First-principles data

Crystal, Symmetry, System, Functional, Remark, Result
Ta3Al, "Cmcm, No. 63", -, r2SCAN, -, lattice constant a 6.214 Å; lattice constant b 9.560 Å; lattice constant c 4.669 Å; density 13.65 g/cm³; mean distance to the nearest neighbour 2.782 Å; shortest distance between two atoms 2.770 Å
ZnAl5S8, I-4m2, "neutral S vacancy (next to 3 Al and 1 Zn), 28-atom cell, from the pure elements", SevenNet-0 (machine-learned potential), -, defect formation energy 2.88 eV
ordered W0.5Mo0.5S2, "Cm, No. 8", "free-standing 2D crystal, 2 layers thick", MVS, doubtful, electron affinity 4.41 eV
ordered Ta5Ge2.5Si0.5, "F222, No. 22", -, HSEsol, -, density of states within about 0.4 eV of the Fermi level 0.306 states/eV per atom
BaInGa2Ge, "C2, No. 5", -, AM05, doubtful: it includes the strain energy of another functional's geometry, energy of formation -0.42 eV per atom
HfZrV2Se8, C2/m, "sheet, 1 layer", HSE06+D3(BJ), -, calculated band gap 0.00 eV
Ta3Nb5, P4/mmm, "(110) surface, 4.6 Å film", r2SCAN+D3(BJ)-ATM, -, density of states within about 0.2 eV of the Fermi level 1.024 states/eV per atom
InGaAl2N4, "C2/m, No. 12", "neutral vacancy on the N sublattice (V_N) (next to 3 Al, 2 Ga and 1 In), 32-atom supercell, elemental reference states", optB88-vdW, doubtful: it includes the strain energy of another functional's geometry, defect formation energy 3.32 eV
PdAuAl4, "P4/mmm, No. 123", "(101) facet, 6.9 Å thick", optB88-vdW, -, density of states within about 0.2 eV of the Fermi level 0.535 states/eV per atom
Ta4FePt, P4/mcc, -, PET-OMat-S (machine-learned potential), -, energy of formation -0.29 eV per atom
KReO4, C2/c, "Sr substituting for K, 1 in 4", LDA, doubtful: it includes the strain energy of another functional's geometry, substitution energy -1.77 eV
Na3TaS4, "I-42m, No. 121", "(100) facet, 6.2 Å thick", HSE06, -, calculated smallest direct gap 3.600 eV
LuCuAs2, "P4/nmm, No. 129", "(100) facet, 5.7 Å thick", mBEEF, -, work function 4.70 eV
GaAl3AsSb3, "P3m1, No. 156", "(11-20) facet, 4.3 Å thick", sX-LDA, -, electron affinity 3.91 eV
In3BiTe4, "Pmmn, No. 59", -, LDA, -, density of states within about 0.4 eV of the Fermi level 0.471 states/eV per atom
ordered Cd0.6Zn0.4S, "Cm, No. 8", -, PET-OMat-S (machine-learned potential), -, volume 23.6 Å³ per atom
TaMoS2Te2, -, "Sc incorporated on the Ta sublattice (Sc_Ta) in a sheet, 1/6 substitution", PBEsol, doubtful, work function 4.77 eV
Hf2Ta3VC6, "P3m1, No. 156", "neutral vacancy on the C sublattice (v_C) (site 2 of 6), 48-atom supercell, elemental reference states", PBEsol, -, defect formation energy 1.15 eV
Hf2ZrNbS8, P3m1, "Br substituting for S (site 1 of 8), 1 in 32", TM, -, density of states within about 0.4 eV of the Fermi level 0.308 states/eV per atom
TaNb4Si3, "I4/mcm, No. 140", "(101) facet, 9.0 Å thick", HSE06, -, work function 3.96 eV
Ba3PtO4, "I4/mmm, No. 139", "neutral vacancy on the Ba sublattice (V_Ba) (4-fold site), 32-atom host supercell", HSE06, -, calculated widest gap near the Fermi level 2.175 eV; calculated gap between filled and empty levels 0.362 eV; net spin moment of the cell 2 μB; largest spin moment on one atom 0.544 μB
BaSrPd2P2, "P-3m1, No. 164", "Se incorporated on the P sublattice (Se_P), 1/8 substitution", r2SCAN, doubtful, substitution energy -0.91 eV
Sr4Zn2AlSi5, "P-6m2, No. 187", "neutral vacancy on the Si sublattice (V_Si) (site 2 of 4), 36-atom supercell, elemental reference states", r2SCAN, -, defect formation energy -0.28 eV
ordered PbSe0.75Te0.25, "I4/mmm, No. 139", "neutral H interstitial (H_i), 40-atom host supercell", AM05, -, calculated gap between filled and empty levels 0.000 eV